We ran PBEsol on Sn<sub>2</sub>PbBaO<sub>6</sub> [Pmm2] and found that its m<sub>e</sub>* is 0.23 mₑ.

We ran PBE on ordered Mg<sub>0.5</sub>Zn<sub>0.5</sub>O [P3m1] ((0001) in-plane biaxial strain of -0.8%) and found that its m<sub>e</sub>* is 0.26 mₑ.

We ran rigid-ion Morse (force field) on BaTiO3 [Amm2] (+2% biaxial strain in the (001) plane) (remark: doubtful) and found that its elastic strain energy is 10.62 meV/atom and its mean in-plane stress σ<sub>∥</sub> (positive = tensile) is 6.436 GPa.

We ran PBE+U on Bi2Mn4O11 [C2/m] and found that its atomic volume is 11.5 A^3/atom.